Simulation summary

| compound | system | method | remark | min E_seg vs. substitutional solute in bulk RhAl (E_seg < 0: segregation favored) [eV] |
|---|---|---|---|---|
| Ni_Rh at the Σ3 (111)[1-10] STGB in CsCl-type RhAl | Γ = 1/0.61 atoms/nm² | DFT (r2SCAN) | not checked against measurements | -0.20 |